Calculated properties

rev-vdW-DF2 predicts that the Au₄Cu(001) surface [I4/mmm, #139] (9.7 Å thick film) has a DOS within ~0.2 eV of EF of 0.279 states/eV per atom.